PBEsol predicts that tetragonal LaYAu2Bi4 intermetallic (P4mm) (-2% uniaxial strain along [100]) has a volume of 26.0 Å³/atom.